We ran DFT (LDA) on Co1 Fe1 Ge1 V1 (F-43m) and found that its computed E_gap is 0.00 eV.